Calculated properties

CdTe, Ba incorporated on the Cd sublattice
functional: DD-RSH-CAM
nearest-neighbour Ba–Te distance, charge state +2: 3.42 Å
off-centre displacement of the Ba atom at charge +2: 1.49 Å
nearest-neighbour Ba–Te distance, charge state 0: 3.19 Å
off-centre displacement of the Ba atom at charge 0: 1.67 Å